r²SCAN gives Sn3PtS4Se4 (P3m1) (remark: doubtful: it includes the strain energy of another functional's geometry) a formation enthalpy of -0.47 eV/atom.
r²SCAN gives CuGeNO (Pmc2_1, orthorhombic) a formation enthalpy of -0.63 eV/atom.
r2SCAN+D3(BJ)-ATM gives Cd5SSeTe3 (R3m, rhombohedral) a formation enthalpy of -0.61 eV/atom.
HSE06+D3(BJ) gives Zr2Hf2Se5Te3 (Pm, monoclinic) a formation enthalpy of -1.33 eV/atom.
r2SCAN+D3(BJ)-ATM predicts that CuFr5O2S (P4/mmm, tetragonal) has a formation enthalpy of -1.10 eV/atom.
In the lab, CoAs (Pnma) shows a formation enthalpy of -13.6 kcal/mol (CoP type, 298 K). DFT-LDA predicts that CoAs (Pnma) has a formation enthalpy of -0.43 eV/atom.
r²SCAN predicts that SnHgAg2SeS3 (Cm, monoclinic) has a formation enthalpy of -0.32 eV/atom.
vdW-DF-cx gives Co2BaB2 (I4/mmm, tetragonal) a formation enthalpy of -0.31 eV/atom.
r2SCAN+D3(BJ) gives Ti3Te4S2 (P1, triclinic) a formation enthalpy of -0.95 eV/atom.
r2SCAN+SOC predicts that InZn3Zr2 (Pmm2, orthorhombic) has a formation enthalpy of -0.36 eV/atom.
PET-OMat-S (machine-learned potential) gives CoMo2Nb3 (P4/mmm, tetragonal) a formation enthalpy of -0.06 eV/atom.
PET-MAD-S 1.6 (machine-learned potential) gives CuRhHf4 (P4/mmm, tetragonal) a formation enthalpy of -0.39 eV/atom.
GGA-PBEsol predicts that Cs6OTe2 (Fm-3m, cubic) has a formation enthalpy of -1.09 eV/atom.
GGA-PBEsol predicts that WTaCN (Pmm2, orthorhombic) has a formation enthalpy of -0.75 eV/atom.
HSE gives AlRuZr4C2 (P-6m2, hexagonal) a formation enthalpy of -0.69 eV/atom.
vdW-DF2 gives Sn4SrSe5 (Immm, orthorhombic) a formation enthalpy of -0.82 eV/atom.